PET-OMAD-S (machine-learned potential) predicts that rhombohedral AgAu4CuSn6 in R3 (remark: doubtful: the cell and its end members may not have kept one structure) has an E_mix (ref. Au5CuSn6 and Ag5CuSn6, both R-3) of -0.708 meV per atom.